Computed values

Zr₁₀In₃Sn₃ (No. 189) by r²SCAN+rVV10 → incompressibility 110 GPa
ordered In₀.₈₇₅Ga₀.₁₂₅Sb(100) surface (No. 115) by HSE06, as a correction to r²SCAN+rVV10 → ionisation potential at the HSE06 level 4.74 eV, EA (HSE06, most stable surface) 4.12 eV